CF3COOH adsorbed on H-terminated Si(111), with one H on each top Si atom, coverage 0.87 per nm², reacted: C2H2O2F3 (with H from the surface, on Si) by rev-vdW-DF2//r2SCAN+rVV10 (remark: not checked against measurements; other products may be lower) => reaction energy for chemisorption from the gas, with reaction at the surface (negative = exothermic) -1.30 eV